With r2SCAN, we obtain for neutral V_N (site 1 of 3) in Hf₄N₃ in No. 160 (supercell of 28 atoms) an electronic DOS in a window of about ±0.4 eV centered on the Fermi energy of 0.414 states/eV per atom.
Calculations on a NiPt(11-20) slab in No. 166 (5.4 Å thick film) with PET-OMat-S (machine-learned potential) yield an E_surf of 2.24 J m-2.